First-principles data

We ran r2SCAN+rVV10 on a freestanding (101)-oriented HfO2 thin film 10 cation layers thick, cut from the ferroelectric orthorhombic Pca2_1 phase (polar axis [001], no adsorbates) (remark: this method missed its lab check; it may have no barrier to the lower form; only metastable) and found that its change from the bulk in the spacing between cation layers 7 and 8 (counted from the polarization's positive face) is 3.1 %, its change from the bulk in the spacing between cation layers 8 and 9 (counted from the polarization's positive face) is 7.1 % and its change from the bulk in the spacing between cation layers 9 and 10 (counted from the polarization's positive face) is -11.9 %.
We ran r2SCAN+rVV10 on a freestanding (011)-oriented ZrO2 thin film 8 cation layers thick, cut from the ferroelectric orthorhombic Pca2_1 phase (polar axis [001], no adsorbates, faces labeled by the initial (as-cut) polarization direction) (remark: this method missed its lab check; the film left that phase as it relaxed, and what it became depends on the search) and found that its change from the bulk in the spacing between cation layers 7 and 8 (counted from the polarization's positive face) is -36.8 %.
We ran r2SCAN+rVV10 on a freestanding (011)-oriented Hf0.5Zr0.5O2 thin film 8 cation layers thick, cut from the ferroelectric orthorhombic Pca2_1 phase (polar axis c, Hf and Zr in alternate planes, with 1 × (O replaced by N on the positive face and H⁺ added on the negative face) per 37 Å² cell) (remark: not checked against measurements) and found that its change from the bulk in the spacing between cation layers 7 and 8 (counted from the polarization's positive face) is -9.5 %.